DFT results

[r²SCAN] NaCu2VS4 (P-42m, #111), +2.4% [110] uniaxial strain, lateral dimensions fixed (remark: doubtful): orientationally averaged effective hole mass (harmonic average) = 0.851 mₑ
[r²SCAN] Cs2CdPbO4 (P1, #1) (remark: doubtful): orientationally averaged effective hole mass (harmonic average) = 3.000 mₑ
[LAK] AgHgPS2O2 (C2, #5) (remark: doubtful: it relaxed to a cell whose proportions differ from the given one's by over 8%): orientationally averaged effective hole mass (harmonic average) = 0.862 mₑ
[GGA-PBEsol] Ge2MgSSe2 (P-3m1, #164): orientationally averaged effective hole mass (harmonic average) = 0.198 mₑ